Simulation summary

formula & space group & functional & result \\
\hline
Cu2O3 (dicopper trioxide) & No. 167 & r²SCAN+U & largest atomic moment 0.88 μB; magnetisation 0.00 T; lead of parallel spins over the best other order -99 meV per magnetic atom \\
N8Ta3Ti4 & No. 212 & DFT (r2SCAN) & density 9.04 g/cm³; cohesive energy 6.99 eV/atom; states at Fermi level 0.419 per eV per atom \\
O12Sn5Ti & No. 113 & hybrid DFT (HSE06) & energy of formation -1.9 eV per atom \\
Cu3Mn & No. 123 & phonons alone in PBEsol, with the spins held in order, at 300 K & phonon-limited resistivity at 300 K 24.15 μΩ cm; phonon-limited mean free path of electrons at 300 K 10.9 nm \\